First-principles data

With DFT (PBEsol), we obtain for a (101̄0)-oriented V₄In₂CN surface [P3̄m1] (film thickness 10.3 Å) a calculated band gap of 0.00 eV. With r2SCAN meta-GGA, we obtain for Ti₅Ni₄P₄ [P1̄] a density of states within about 0.4 eV of the Fermi level of 0.655 states/eV per atom. With DFT (PBEsol), we obtain for Zr substituting for Y in YScGa [P4/nmm] (1 in 8) a lattice constant a of 4.208 Å, a lattice constant c of 7.718 Å, a mean distance from the doped site to its 13 nearest neighbours of 3.323 Å and a change in volume per atom of -1.939 %. With r2SCAN meta-GGA, we obtain for MgTi₂O₄ [Cmcm] a bulk modulus of 208 GPa. Calculations on KAgF5 [C2/m] with HSE06 hybrid DFT yield a density of states within about 0.2 eV of the Fermi level of 0.059 states/eV per atom. With r2SCAN+SOC, we obtain for a (100)-oriented LaYBC₂ surface [I4mm] (film thickness 11.2 Å) (remark: doubtful: the cells may differ in a second way, such as a distortion that only some of them made, so their differences needn't come from the stated change) a work function of 3.61 eV. With HSE06 hybrid DFT, we obtain for NbCoSi [R3̄m] a calculated band gap of 0.51 eV. Calculations on Mn substituting for Fe in ε-Fe₃Ge (substitution level 1/18) with DFT (PBEsol) yield a lattice constant a of 5.061 Å, a lattice constant c of 4.136 Å, a mean distance from the doped site to its 12 nearest neighbours of 2.530 Å and a change in volume per atom of 0.021 %.